First-principles data

Task: estimate the rev-vdW-DF2 result for Hf₂TaNb₂C₅ (space group C2/m, No. 12).
Answer: average DOS within approximately ±0.4 eV of the Fermi level 0.295 states/eV per atom